DFT-r2SCAN predicts that MoCu3Te4 (P-43m) has an elastic constant C44 of 21.72 GPa, a Poisson's ratio (Hill average) of 0.283, a longitudinal speed of sound in a polycrystal of 2.798 km/s, a transverse speed of sound in a polycrystal of 1.538 km/s and an elastic Debye temperature of 173.2 K. OFR2 predicts that Ti4RuRh (P4/mmm) has a volume of 15.0 Å³/atom. AM05 gives NaFe2Sb2 (I4/mmm) a density of states within about 0.2 eV of the Fermi level of 0.493 states/eV per atom, a spin polarisation near the Fermi level of 8.21 % and a largest spin moment on one atom of 2.101 μB. DFT-HSE06 predicts that ordered Cd₀.₈Hg₀.₂Se₀.₂Te₀.₈ (I4mm) (on the lattice of Pb4HgSeTe4) (remark: doubtful: a control may not isolate what it is meant to, or may not be quite as described) has a density of states within about 0.2 eV of the Fermi level of 0.390 states/eV per atom.